DFT results

With DFT (PBE), we obtain for a monoclinic Ta2WMo2(100) slab (space group C2/m) (13.1 Å slab) a N(E) within ~0.2 eV of EF of 0.753 states/eV per atom.

Calculations on the (11-20) surface of Cd2PI (space group P3m1) (6.5 Å film) with revTPSS yield a conduction band minimum below the vacuum level of 3.6 eV.